DFT results

Q: What does GGA-PBEsol give for the band of the bend of CH bonded to two C and Ir (mixed with the twist of CH2 bonded to two C; the 3rd highest in wavenumber of 8 such; one mode per cell) at the reacting site after the step O-H* + Ir(EtCp)(cod) → O-Ir(cod)* + EtCpH (cod = 1,5-cyclooctadiene) on α-cristobalite SiO2(101) with 4.9 single silanols per nm² (1.6 nm² cell) (remark: such values missed their lab check in r2SCAN+rVV10; another conformer than in r2SCAN+rVV10; the product may have lower forms)?
A: The harmonic wavenumber is 1138 cm^-1.